rhombohedral Cd2HgCu2S5 in R3m, rhombohedral by MACE-MPA-0 (machine-learned potential) => lowest zone-center optical phonon frequency (negative if imaginary) 22.42 cm-1